DFT results

polar o-phase (Pca21) HfO$_{2}$ (001) film with 6 layers of metal ions and vacuum on both sides, polar axis c, 1×2 cell, with 2 × (OH⁻ added on the positive face and H⁺ added on the negative face), doped with 1 La for Hf and 1 interstitial H per 52 Å² cell, dopants in the middle layers / PBEsol on r²SCAN+rVV10 geometries (remark: not checked against measurements) / dissolution energy of hexagonal La$_{2}$O$_{3}$ together with H$_{2}$O (displaced host cations form monoclinic HfO$_{2}$) -0.190 eV per La
m-Hf$_{0.5}$Zr$_{0.5}$O$_{2}$ ($\bar{1}$11) slab in vacuum (P21/c, 6 cation layers), Hf and Zr in alternate planes, bare, doped with 2 La for Hf and 1 O vacancy per 44 Å² cell, dopants in the second cation layer / r²SCAN on r²SCAN+rVV10 geometries (remark: not checked against measurements; includes a move of the O vacancy to the surface) / La doping energy ΔE with uptake of La$_{2}$O$_{3}$ (hexagonal) and release of HfO$_{2}$ (monoclinic) 0.695 eV per La / vacuum-level step change ΔΔE_vac (doped minus undoped, dopant side minus opposite side) -0.04 eV
m-ZrO$_{2}$ ($\bar{1}$11) slab in vacuum (P21/c, 6 cation layers), bare, doped with 1 La for Zr and 1 interstitial H per 44 Å² cell, dopants in the middle layers / one-shot HSE06 on r²SCAN+rVV10 orbitals and geometries (remark: not checked against measurements) / dissolution energy of hexagonal La$_{2}$O$_{3}$ together with H$_{2}$O (displaced host cations form monoclinic ZrO$_{2}$) 0.927 eV per La